low-density a-InGaZnO$_4$ model with ρ = 4.75 g·cm⁻³, Ga atom (neighbours O at 1.85, 1.85 and 1.88 Å; H at 1.64 Å; nearest metal Ga at 3.03 Å; 1.64 Å from the defect) at an O vacancy holding two H (charge +2; as one H on metal and a hydroxyl; the missing O was bonded to 1 In, 1 Ga and 1 Zn; nearest metals Ga at 1.8 Å, In at 2.1 Å, Zn at 2.6 Å, Ga at 3.1 Å and Zn at 3.8 Å); HSE06 on r2SCAN geometries (remark: such values missed their lab check; a learned potential made the glass); gallium-71 quadrupolar coupling C_Q 11.1 MHz; η (EFG) 0.64